DFT results

At the DFT (r2SCAN) level, Ho2OSeF2 (P63/m) shows a m_e* of 3.30 m₀.
At the r2SCAN+U level, Mg3NiO4 (Cmmm) shows a m_e* of 4.20 m₀.
According to r2SCAN+rVV10, SrB2Br8 (C2/c) has a m_e* of 1.60 m₀.
According to r2SCAN+rVV10, Mg5O4(OH)2 (P-3m1) has a m_e* of 0.58 m₀.